Simulation summary

## SrHfP2O8 (space group #12), neutral O_i, vs. pure elements, 36 atoms/cell
r2SCAN results
formation energy: 1.83 eV

## Cs2SnHg2Te4 (space group #12)
vdW-DF3-opt2 results
computed band gap: 0.29 eV

## In5GaSe3S3 (space group #1), neutral Se_S (site 3 of 3), supercell of 36 atoms
r2SCAN+D3(BJ) results
mean outward shift of the defect site's first shell of neighbours: 0.047 Å
largest shift of a host atom: 0.058 Å

## Mg4In4Sn (space group #139), (001) surface, t_film = 8.8 Å
HSE06 results
density of states within about 0.2 eV of the Fermi level: 0.369 states/eV per atom

## AgCu4Al2 (space group #139), (100) surface, t_film = 7.5 Å
r2SCAN results
work function: 4.08 eV

## BaMnP (space group P4/nmm), (100) surface, 3.8 Å film
HSE06 results
remark: doubtful
spin polarisation near the Fermi level: 27.47 %

## Pt7AlGe2 (space group #139), Sn_Ge, 1 out of 6
MACE-MPA-0 (machine-learned potential) results
substitution energy: 0.39 eV

## In2Al2P3As (space group #156), (11-20) surface, t_film = 4.0 Å
PBEsol results
surface energy: 0.61 J/m²

## NaLaCoWO6 (space group P21/m), neutral Na vacancy, 40-atom cell
PBE0 results
remark: doubtful
computed widest gap near the Fermi level: 1.679 eV

## cotunnite HfO2 (space group Pnma), Co substituting for Hf, 12.5% Co
HLE17 results
net spin moment of the cell: 4.989 μB
largest spin moment on one atom: 2.924 μB

## Ta2Nb10Sn3As (space group #47), Sb_Sn (next to 12 Nb), 1 out of 6
HSE06 results
substitution energy: -0.68 eV

## AuSn (space group #62)
TASK results
density of states within about 0.2 eV of the Fermi level: 0.402 states/eV per atom